DFT results

hexagonal TaSiC2 (P6_3mc), uniaxial strain ∥ [1-100]: +4.5%
functional: GGA-PBEsol
density of states within about 0.2 eV of the Fermi level: 0.357 states/eV per atom